With r²SCAN+rVV10, we obtain for orthorhombic LiMg4Pd4GeSb3 (Pmm2) a net spin moment of 0.00 Bohr magnetons per atom.